Simulation summary

crystal; space group; case; theory; remark; result
3C-SiC; F-43m, cubic; magnesium atom occupying a carbon lattice site, charge +1, 1 unpaired electron, Mg relaxed off the site, like an interstitial beside a vacancy, no free-carrier scattering, 1e20 defects/cm³; HSE06 (partly with r2SCAN force constants) + T-matrix and Boltzmann transport; "the same calculation in r2SCAN missed its lab check on dopants that give free carriers; the defect's scattering is probably a little low; leaves out scattering by the defect's spin or reorientation; may not be converged in the phonon mesh; rough, as its electronic state depends on the k-points"; lattice thermal conductivity κL at room temperature including only the force-constant perturbation of the defect 160 W/m·K
β-Si3N4; P63/m, hexagonal; arsenic atom occupying a nitrogen lattice site, 6h N site, charge -2, As relaxed off the site, no free-carrier scattering, 1e20 defects/cm³; HSE06 (partly with r2SCAN force constants) + T-matrix and Boltzmann transport; "the same calculation in r2SCAN missed its lab check on dopants that give free carriers; the defect's scattering is probably a little low; may not be converged in the phonon mesh; this method makes the pure crystal's conductivity far too high"; "κ_lat perpendicular to c at room temperature 52.8 W/m·K; lattice thermal conductivity along the c axis at room temperature 81.0 W/m·K"
corundum (Al2O3); -; carbon atom occupying an oxygen lattice site, neutral, 2 unpaired electrons, averaged over directions; HSE06 (partly with r2SCAN force constants) + T-matrix and Boltzmann transport; "the same calculation in r2SCAN missed its lab check; leaves out scattering by the defect's spin or reorientation"; "phonon thermal conductivity at room temperature and a defect density of 1 × 10¹⁷ cm⁻³ 37.3 W/m·K; lattice thermal conductivity (LTC) with 1 × 10^18 defects/cm^3 at room temperature 37.3 W/m·K; phonon thermal conductivity at room temperature and a defect density of 1 × 10¹⁹ cm⁻³ 37.1 W/m·K; κL at room temperature with 1 × 10²⁰ defects/cm³ 35.1 W/m·K; lattice thermal conductivity (LTC) with 1 × 10^21 defects/cm^3 at room temperature 26.2 W/m·K"
ZnInGaO4; R3m; K on In's site, ordered model, charge -2, no free-carrier scattering, 1e20 defects/cm³, averaged over directions; HSE06 (partly with r2SCAN force constants) + T-matrix and Boltzmann transport; "the same calculation in r2SCAN missed its lab check on dopants that give free carriers; the defect's scattering is probably a little low; the real, disordered material conducts heat much less well"; "κ_lat at room temperature with boundary scattering (L = 20 nm) 5.34 W/m·K; κ_lat at room temperature with boundary scattering (L = 100 nm) 9.29 W/m·K; κ_lat at room temperature with boundary scattering (L = 1000 nm) 15.2 W/m·K"